DFT results

| Compound | System | Method | Remark | Segregation energy from the same defect in bulk CuAl2 (negative if bound) [eV] |
|---|---|---|---|---|
| diffusion of the pair of substitutional Si and a vacancy on Al sites along the coincidence interface of Al-terminated θ-CuAl2(001) with O-terminated α-quartz SiO2(0001) | matched at 3:5 surface cells, rotated by 15°, SiO2 strained by 3.5% and -0.4% | DFT-PBEsol | the same calculation in r2SCAN missed its lab check; an idealized interface | -1.52 |